SiH4* → SiH3* + H* on the Ni-terminated (100) surface of δ-Ni2Si (b < a < c setting) with 2.9 CH2CHCH2/nm² preadsorbed, periodic surface cell of 1.05 square nanometres
functional: rev-vdW-DF2
remark: not checked against measurements; the layer rearranges into a higher form than its reference, and a lower one may exist
reaction energy (each species adsorbed separately): -0.13 eV

SiO2/strained-Si0.75Ge0.25(001) (in-plane lattice constant of Si), Si atom (bonded to 3 Si at 2.33 to 2.34 Å and 1 Ge at 2.39 Å; 2.9 Å from the defect's centre; 7.8 Å into the Si0.75Ge0.25 from the interface) at interstitial H (charge +1; 8.1 Å into the Si0.75Ge0.25 from the interface) in a stack
functional: HSE06 ΔSCF
remark: atoms' shifts narrowly missed their lab check; one small model of the interface; the alloy is an ordered stand-in; the frozen core made Si's shifts 12% too large in test molecules
core-level Si 2p binding-energy shift (relative to the same atom without the defect): 0.35 eV